Computed values

1. sodium tetrahydroxyborate [I41/a, tetragonal]: r2SCAN+rVV10 calculated min. direct gap 6.32 eV
2. cesium monoantimonide [P212121, orthorhombic]: r2SCAN+rVV10 calculated min. direct gap 0.81 eV [observed: band gap = 0.8 eV]
3. BiBO3 [P213]: hybrid DFT (HSE06) calculated min. direct gap 5.46 eV, mass density 3.60 g/cm3
4. SnOHBr [C2/m, monoclinic]: hybrid DFT (HSE06) calculated min. direct gap 2.84 eV